We ran r2SCAN+D4 on GaOF (space group #92) and found that its mean atomic volume is 10.9 Å³/atom.
We ran r2SCAN+rVV10 on Hg3I (space group #141) (non-spin-polarized) and found that its mass density is 10.12 g/cm^3, its cohesive energy E_c is 0.97 eV per atom and its total density of states (TDOS) at E_F is 0.218 per eV per atom.
We ran r2SCAN meta-GGA on Ti3Ni4P4 (space group Pm) and found that its mass density is 5.80 g/cm^3, its cohesive energy E_c is 5.22 eV per atom and its total density of states (TDOS) at E_F is 0.236 per eV per atom.
When indium(II) telluride (InTe) (space group #160) is calculated with r2SCAN+rVV10, the total magnetic moment per atom is 0.00 μB per atom.
We ran r2SCAN+rVV10 on calcium pernitride (CaN2) (space group #15) and found that its mass density is 2.98 g/cm^3, its formation energy with respect to competing phases is -81 meV atom⁻¹, its cohesive energy E_c is 4.64 eV per atom and its total density of states (TDOS) at E_F is 0.42 per eV per atom.
When LiBaBi (space group #187) is calculated with r2SCAN+rVV10, the total magnetic moment per atom is 0.00 μB per atom.
When RbHfSe2 (space group #166) is calculated with r2SCAN+rVV10, the mean atomic volume is 25.8 Å³/atom.
When Na10Be4Si4O17 (space group #215) is calculated with r2SCAN meta-GGA, the mass density is 2.83 g/cm^3, the formation energy with respect to competing phases is 3 meV atom⁻¹ and the cohesive energy E_c is 5.25 eV per atom.
We ran r2SCAN meta-GGA on tripotassium orthovanadate (K3VO4) (space group #121) and found that its ΔE_f is -2.31 eV per atom.
We ran r2SCAN+rVV10 on ThTeS (space group #62) and found that its calculated band-gap energy is 0.43 eV.
We ran DD-r2SCANH with spin-orbit coupling on TiWO2(PO4)2 (space group #7) and found that its E_g^dir − E_g (DD-r2SCANH) is 0.08 eV.
When α-trisilicon tetranitride is calculated with r2SCAN meta-GGA, the total magnetic moment per atom is 0.00 μB per atom.
When SiSeS (space group #24) is calculated with HSE06 hybrid DFT, the total magnetic moment per atom is 0.00 μB per atom.
We ran r2SCAN meta-GGA on Na3TlF6 (space group #163) and found that its mean atomic volume is 15.1 Å³/atom.
When Ac2MgZrO6 (space group #14) is calculated with r2SCAN meta-GGA, the mean atomic volume is 13.8 Å³/atom.
When LiSbO2 (space group #15) is calculated with HSE06 hybrid DFT, the calculated band-gap energy is 2.85 eV.
We ran r2SCAN meta-GGA on potassium isocyanate (KOCN) (space group #46) and found that its low-frequency dielectric constant is 5.1.
We ran r2SCAN, from the optical spectrum on tantalum triselenide (TaSe3) (space group #11) and found that its plasma frequency of the conduction electrons is 4.80 eV.
When ordered BiBr0.25Cl0.75 (space group #8) is calculated with r2SCAN+D4, the mass density is 6.44 g/cm^3 and the formation energy with respect to competing phases is 27 meV atom⁻¹.
We ran r2SCAN meta-GGA on NaCaCu2N2 (space group #115) and found that its mean atomic volume is 14.9 Å³/atom.
When BaIrSi3 (space group #107) is calculated with r2SCAN meta-GGA, the ΔE_f is -0.56 eV per atom.
When K2CdTe2 (space group #71) is calculated with r2SCAN+rVV10, the total magnetic moment per atom is 0.00 μB per atom.
When Li2PdF4 (space group #2) is calculated with r2SCAN meta-GGA, the low-frequency dielectric constant is 4.7.
We ran r2SCAN+rVV10 on 1T'''-moly disulfide and found that its lowest optic-mode frequency ω_opt,min is -59 cm^-1 and its highest Γ-point phonon frequency including LO–TO splitting is 469 cm^-1.
We ran r2SCAN+rVV10 on BiSbF6 (space group #6) and found that its mass density is 6.47 g/cm^3, its formation energy with respect to competing phases is 30 meV atom⁻¹ and its cohesive energy E_c is 3.89 eV per atom.
When RbIn4Bi3 (space group P4/mmm) is calculated with r2SCAN+rVV10, the calculated band-gap energy is 0.00 eV.
When K3Pt2Tl3 (space group P-62m) is calculated with r2SCAN+rVV10, the mean atomic volume is 30.8 Å³/atom.
When Zr2PCl2 (space group R-3m) is calculated with optB86b-vdW, the mean atomic volume is 20.6 Å³/atom.
We ran rev-vdW-DF2 on CsPbF3 (space group R3c) and found that its total magnetic moment per atom is 0.00 μB per atom.
When Ca2AgO3 (space group Immm) is calculated with r2SCAN+rVV10, the ΔE_f is -2.19 eV per atom.
We ran r2SCAN+rVV10 on Cs2Ge2IBr5 (space group #6) and found that its total magnetic moment per atom is 0.00 μB per atom.
When NaZnSn (space group P4/nmm) is calculated with DFT (PBE), the ΔE_f is -0.12 eV per atom.